An S atom (bonded to H and C, and to 2 Co of the surface) of intact adsorbed EtSH on bare Co(0001) surface (at a coverage of 1.19/nm²) was studied in r²SCAN ΔSCF on r²SCAN+rVV10 geometries (remark: its lab check passed, but had no case like this; at best metastable, as a reacted form is lower), where its S 2p3/2 BE (vs. EF, one-point calibration to experiment) equals 163.87 eV.
Within ωB97M-V//ωB97X-D3(BJ), dissociative electron ionisation of an isolated SiCl₂ molecule into SiCl⁺, atomic chlorine and 2 outgoing electrons (remark: not checked against measurements) is found to have a thermochemical threshold at 0 K of 11.66 eV.
Within PBEsol (partly with r²SCAN force constants) + T-matrix and Boltzmann transport, Zr on Hf's site in monoclinic HfO2 (P21/c) (neutral, 1e20 defects/cm³, axes a < b < c) (remark: the same calculation in r2SCAN missed its lab check; the host's anharmonic force constants fit less well than usual) is found to have a lattice thermal conductivity along the a axis at 300 K of 12.6 W/(m K), a κL along b at 300 K of 14.5 W/(m K) and a κ_lat normal to the ab plane at 300 K of 10.9 W/(m K).
An O atom (neighbours Ga at 1.85 Å (which has 4 O), Zn at 1.99 Å (4 O), Zn at 2.04 Å (4 O), Zn at 2.22 Å (4 O); 2.37 Å from the defect) at interstitial H (charge -1; as H on metal; nearest metals Zn at 1.7 Å, In at 1.9 Å, Zn at 2.3 Å, Zn at 2.9 Å and Ga at 3.1 Å) in non-crystalline In–Ga–Zn oxide with [In]:[Ga]:[Zn] = 1:1:2 was studied in LAK ΔSCF on r²SCAN geometries (remark: not checked against measurements; a learned potential made the glass; usually not the lowest form at this charge; includes a lasting rearrangement of the glass; without the cell's charged background, about 0.2 eV higher per unit of positive charge), where its O 1s XPS binding energy shift vs. the mean over O atoms in the defect-free film equals -0.22 eV.
Within ωB97M-V//ωB97X-D3(BJ), gaseous AlH3(NHMe2) (name: (dimethylamine)trihydridoaluminium) is found to have a ΔE_relax (cation, neutral geometry → cation geometry) of -1.10 eV.
the gas-phase dissociative ionization e⁻ + GaMe2(acac) → GaMe2 + acac⁺ (rearranged) + 2 e⁻ (acac: acetylacetonato) was studied in PBE0-D3(BJ)//ωB97X-D3(BJ) (remark: not checked against measurements), where its thermochemical threshold at 0 K equals 12.94 eV.
the aqueous cleavage of the Si-O bond of Si(OH)3-OGa(OH)2(H2O) (a cluster model of a silicate of Ga) by HF (3 further explicit waters, etchant at 1 mol/L, associative path) was studied in PBE0-D3(BJ)/SMD//B3LYP-D4 (remark: this method missed its lab check; includes the metal's uptake of water; the metal may hold too few waters; forms with a further bridge, which can be much lower, were left out), where its Gibbs free energy of the reactant complex relative to the separated reactants at 25 °C equals -16.9 kJ mol⁻¹, its Gibbs free energy change at 25 °C from the separated reactants to transition state 1 (Si-F bond-forming step) equals 33.9 kJ mol⁻¹, its G(first intermediate, adduct) − G(separated reactants) at 25 °C equals 30.1 kJ mol⁻¹, its Gibbs free energy of TS2 (2 H transfers) relative to the separated reactants at 25 °C equals 37.5 kJ mol⁻¹, its relative Gibbs energy of the adduct INT2 (25 °C, separated reactants as zero) equals 3.0 kJ mol⁻¹ and its Gibbs energy ΔG of the Si–O bond-breaking transition state TS3 at 25 °C referenced to infinitely separated reactants equals 18.6 kJ mol⁻¹.
Within r²SCAN, an O atom (bonded to 2 Ga and 1 Zn; 3.30 Å from the defect) at an O vacancy holding one H (charge -1; as H on metal; the missing O was bonded to 2 In, 1 Ga and 1 Zn; nearest metals In at 1.6 Å, In at 2.0 Å, Zn at 2.2 Å, Ga at 3.3 Å and Ga at 3.4 Å) in amorphous InGaZnO4 (remark: not checked against measurements; a learned potential made the glass; metals trap two of the electrons, and in HSE06 such forms are almost never as stable as charge +1; without the cell's charged background, about 0.2 eV higher per unit of positive charge; with the core hole its sign may differ) is found to have an O 1s BE shift (initial state only) vs. mean O BE of the defect-free film of 0.18 eV and an initial-state O 1s core-level shift (CLS) from the same atom's binding energy in the pristine structure of 0.11 eV.
Within HISS, O interstitial in amorphous In-Zn-O (In:Zn = 5:1) (site optimized at q = 0 to a peroxide unit, with In neighbors 2.11 and 2.17 Å from one O and 2.12 and 2.16 Å from the other) (remark: a learned potential made the glass; not checked against measurements, and a related check on crystals missed; a single hole may be bound too weakly; one site in one model; includes a lasting rearrangement of the glass; a lower form of another sort isn't counted) is found to have a charge-state transition level (0/-1) under the CBM of 0.08 eV, a charge-state transition level (-1/-2) under the CBM of 1.81 eV, a charge-state transition level (0/-1) referenced to the VBM of 2.85 eV and a charge-state transition level (-1/-2) referenced to the VBM of 1.12 eV.
Within optB88-vdW//rev-vdW-DF2, the bond scission of adsorbed CH₂CC(O)CCHCHC that gives CHCC(O)CCHCHC* and H* on iridium (111) (remark: not checked against measurements) is found to have an energy change of the surface reaction, each species adsorbed on its own of -0.11 eV.
the aqueous cleavage of the Si-N bond of Si(NH2)F2-N(SiH3)2 (a cluster model of silicon nitride) by HF2⁻ (3 further explicit waters, etchant at 1 mol/L, associative path) was studied in r²SCAN-D4/SMD//B3LYP-D4 (remark: this method missed its lab check), where its Gibbs free energy of the reactant complex relative to the separated reactants at 25 °C equals 25.1 kJ mol⁻¹, its Gibbs free energy change at 25 °C from the separated reactants to transition state 1 (Si-F bond-forming step) equals 28.1 kJ mol⁻¹, its G(first intermediate, adduct) − G(separated reactants) at 25 °C equals -13.9 kJ mol⁻¹, its Gibbs free energy of TS2 (2 H transfers) relative to the separated reactants at 25 °C equals -9.4 kJ mol⁻¹, its relative Gibbs energy of the adduct INT2 (25 °C, separated reactants as zero) equals -37.3 kJ mol⁻¹ and its ΔG(isolated reactants → TS3) at 25 °C with the Si-O bond forming in TS3 equals -14.0 kJ mol⁻¹.
Ca and Si co-doped wurtzite Al₀.₆₇Sc₀.₃₃N (4.17% and 4.17% of cation sites, respectively) (zero stress, one Al₂₈Sc₁₆Si₂Ca₂N₄₈ special quasirandom structure (SQS)) was studied in r²SCAN+rVV10, where its V per cation equals 23.43 Å^3, its lattice parameter ratio c/a equals 1.535 and its average internal parameter u equals 0.3940.
SiCl₂N(CH₃)₂* on Ni/Si-terminated NiSi(111) was studied in rev-vdW-DF2 (remark: this method missed its lab check), where its E_form relative to CH₄, NH₃, SiH₄, HCl and H₂ gases equals -2.03 eV.
Within r²SCAN+rVV10, Be and Sn co-doped wurtzite GaN (25% and 25% of cation sites, respectively) (zero stress, one Ga₂₄Be₁₂Sn₁₂N₄₈ special quasirandom structure (SQS)) is found to have a mass density of 5.981 g/cm^3, an effective polar phonon frequency normal to the c axis of 504 cm-1 and an effective polar phonon frequency along c of 493 cm-1.
interstitial O in amorphous In-Ga-Zn oxide (In:Ga:Zn = 2:3:1) (at a site where it rests at charge 0 as a peroxide ion, with O bonded to Ga at 1.91 Å, In at 2.13 Å, and O bonded to Zn at 2.05 Å, In at 2.25 Å, In at 2.62 Å) was studied in HSE06 (relaxed in HSE06) (remark: a learned potential made the glass; not checked against measurements, and a related check on crystals missed; one site in one model), where its correlation energy U equals -0.64 eV.
dissociation of adsorbed CH₃NH into adsorbed CH₂NH and an adsorbed H atom on Si-terminated IrSi(011) (axes b < a < c) was studied in rev-vdW-DF2 (remark: this method missed its lab check), where its intrinsic activation energy of the surface step, from the adsorbed reactant equals 0.80 eV.
Within HSE06, H_i point defect near the interface of a-Hf₀.₅Zr₀.₅O₂ on a-SiO₂ (distance to interface 1 = 1.3 Å, in a-SiO₂, CN(O) = 1 at q = +1, CN(Si) = 1 at q = -1, EF - E_VBM(a-Hf₀.₅Zr₀.₅O₂) = 0, μ referenced to H₂ molecules) (remark: one site in one model; not checked against measurements) is found to have a formation energy of the +1 charge state of -3.30 eV.
Within HSE06 on r²SCAN+rVV10 geometries, Ca-doped tetragonal (P42/nmc) ZrO₂ with Ca on 3.12% of cation sites and compensating vacancies on 1.56% of O sites (epitaxially strained to the (111) plane of the polar phase at 0% biaxial strain, in its own lowest-energy orientation, single Zr₃₁CaO₆₃ SQS) (remark: not checked against measurements) is found to have an E_HOMO − E_HOMO(polar Pca2_1 film), anion-aligned of -0.10 eV and a CBO with respect to the polar Pca21 film, aligned at the anions of 0.40 eV.
Within rev-vdW-DF2//r²SCAN+rVV10, the reaction O-Si(nPr)(OMe)2* + H → O-Si(nPr)(OMe)* + MeOH (ligand's removal by a hydrogen atom; following O-H* + Si(nPr)(OMe)3 → O-Si(nPr)(OMe)2* + MeOH; the grafted Si is bonded to one O of the surface) on α-cristobalite SiO2(101) with 4.9 single silanols per nm² (1.63 nm² cell) (remark: not checked against measurements) is found to have an activation barrier relative to the adsorbed state of 0.96 eV, a transition state energy with respect to the isolated reactants of 0.91 eV, a reverse activation energy from the adsorbed products of 0.67 eV and an Ea,overall incl. desorption (largest energy increase from any state to a later one) of 0.96 eV.
Within PBEsol ΔSCF on r²SCAN+rVV10 geometries, NH₂/H-terminated Si(100)-(2×1) (one of each per dimer, all NH₂ on the same side of the dimer row) is found to have a Si 2p3/2 core-electron binding energy (CEBE) in the slab interior at ~6 Å depth, referred to vacuum and anchored to one measured line of 103.39 eV.
Within transition-state theory on r²SCAN+rVV10, the reaction Ru(EtCp)2 → Ru(EtCp)* + EtCp* (Ru(EtCp)2 = bis(ethylcyclopentadienyl)ruthenium) on wurtzite-structure (B4) CoO(0001) with 5.7 bridging OH per nm², standing in for the native oxide of cobalt (1.40 nm² supercell, gas pressure 10 Pa) (remark: this method missed its lab check on sticking probabilities; a lower path may exist; the product can fall back, so it assumes a further step that takes 1 s; the saddle covers only part of the step; with estimated vibrations) is found to have a lg(r_net / s⁻¹) per site, competing pathways excluded, T = 150 °C of -22.2, a lg(r_net / s⁻¹) per site, competing pathways excluded, T = 250 °C of -20.7, a lg(r_net / s⁻¹) per site, competing pathways excluded, T = 350 °C of -19.6 and a lg(r_net / s⁻¹) per site, competing pathways excluded, T = 450 °C of -18.9.
the gas-phase reaction PtMe2(cod) → PtMe2 + cod (cod: 1,5-cyclooctadiene) was studied in a collision-limit estimate on ωB97M-V//PBE0-D3(BJ) (remark: not checked against measurements), where its maximum possible log10 k∞ at 200 °C, k∞ in s⁻¹ equals -5.3, its maximum possible log10 k∞ at 300 °C, k∞ in s⁻¹ equals -0.9 and its maximum possible log10 k∞ at 400 °C, k∞ in s⁻¹ equals 2.2.
An In atom (bonded to 6 O; 2.69 Å from the defect) (the higher in shift of 2 such) at interstitial H (charge +1; as a hydroxyl; nearest metals Zn at 2.2 Å, Ga at 2.5 Å, In at 2.7 Å, In at 2.7 Å and In at 2.7 Å) in non-crystalline In–Ga–Zn oxide with [In]:[Ga]:[Zn] = 5:1:3 was studied in r²SCAN (remark: not checked against measurements; a learned potential made the glass; the structure isn't a minimum in HSE06; without the cell's charged background, about 0.2 eV higher per unit of positive charge; with the core hole its sign may differ), where its In 1s BE shift (initial state only) vs. mean In BE of the defect-free film equals 0.48 eV and its initial-state In 1s core-level shift (CLS) from the same atom's binding energy in the pristine structure equals 0.10 eV.
Within GGA-PBEsol, Ce-doped polar orthorhombic HfO₂ (Pca2₁) with Ce on 12.5% of cation sites (zero stress, one Hf₂₈Ce₄O₆₄ special quasirandom structure (SQS)) is found to have a cell length a of 5.266 Å, a unit-cell dimension along the b axis of 5.071 Å and a c-axis lattice constant of 5.102 Å.